formula  space group  theory  result
YNiGa2Al4  P4/mmm, #123  r2SCAN  Y-site V_zz 4.51 ×10²¹ V/m²; Y quadrupolar asymmetry parameter η_Q 0.00; Ni-site V_zz 0.32 ×10²¹ V/m²; Ni quadrupolar asymmetry parameter η_Q 0.00; abs(C_Q) for Ni 1.27 MHz; highest pure quadrupole resonance frequency of nickel 0.634 MHz
ZrNiIrSn  F-43m, #216  r2SCAN  intensity reflection coefficient at 450 nm 44 %; intensity reflection coefficient at 550 nm 44 %; intensity reflection coefficient at 633 nm 50 %; intensity reflection coefficient at 650 nm 48 %
CaYRh4Ge4  P4/mmm, #123  r2SCAN  bulk resistivity times mean free path along the axis where the product is largest 19.8 ×10⁻¹⁶ Ω m²
C12H8IN3  P-1, #2  r²SCAN+rVV10  elastic constant C24 -0.5 GPa; elastic constant C25 0.9 GPa; elastic constant C26 -4.9 GPa; elastic constant C34 1.5 GPa; elastic constant C35 -5.1 GPa; elastic constant C36 -0.8 GPa
Ba2Rh4InSn  P-3m1, #164  r2SCAN  shortest Rh–In bond length 2.66 Å; shortest Rh–Sn bond length 2.69 Å; shortest Ba–Rh bond length 3.03 Å
BiMnRhO6  P4_2nm, #102  r²SCAN+U  mean Bader charge on bismuth atoms 2.55 e; mean Bader charge on manganese atoms 1.99 e; mean Bader charge on rhodium atoms 1.62 e; mean Bader charge on oxygen atoms -1.03 e
GdPdZn  P-62m, #189  r2SCAN  elastic constant C11 129 GPa; elastic constant C12 70.6 GPa; elastic constant C13 79.6 GPa; elastic constant C33 121 GPa; elastic constant C44 34.7 GPa
V3Cr3Mn2  Pmmm, #47  r2SCAN  compression modulus 103 GPa